Calculated properties

The complex formed by oxygen at the carbon position and oxygen at the carbon position (OC–OC) in 4H-SiC (P6₃mc, No. 186) (4H polytype, charge -1, spin 1/2, on the hexagonal site of C and the hexagonal site of C, about C1 symmetry, nucleus: Si with 3 C at 1.94 to 1.98 Å and 1 Si at 2.35 Å, 2.9 Å from the atom with the most spin) was studied in PBEsol on HSE06 geometries, where its spin-up minus spin-down electron count in the atom's Voronoi cell equals 0.112 electrons.

Within r²SCAN on HSE06 geometries, the complex formed by a substitutional zinc atom and a substitutional antimony atom (ZnSi–SbSi) in diamond cubic Si (charge 0, spin 1/2, about Cs symmetry, nucleus: Si with 4 Si at 2.36 to 2.37 Å, 2.36 Å from the atom with the most spin, mean of 2 alike) (remark: probably depends on the cell's size) is found to have a spin-up minus spin-down electron count in the atom's Voronoi cell of 0.031 electrons.

The complex formed by fluorine at the oxygen position and aluminum at the hafnium position (FO–AlHf) in baddeleyite-type HfO₂ (charge +1, spin 1/2, on the O site with 3 Hf at a mean 2.08 Å, about C1 symmetry, nucleus: Hf with 7 O at 2.04 to 2.21 Å, 2.21 Å from the atom with the most spin) was studied in r²SCAN on HSE06 geometries (remark: a lower, rearranged state exists), where its spin-up minus spin-down electron count in the atom's Voronoi cell equals -0.010 electrons.

Within HSE, the complex formed by nitrogen at the oxygen position and magnesium at the silicon position (NO–MgSi) in quartz (SiO₂) (P3₂21, No. 154) (charge +2, spin 1/2, about C1 symmetry, nucleus: Si with 4 O at 1.59 to 1.70 Å, 2.71 Å from the atom with the most spin) is found to have a spin-up minus spin-down electron count in the atom's Voronoi cell of 0.005 electrons, a s-orbital spin population in the atom's PAW sphere of 0.002 electrons, a p-orbital spin population in the atom's PAW sphere of 0.003 electrons and an atomic d spin population ρd (PAW sphere) of 0.001 electrons.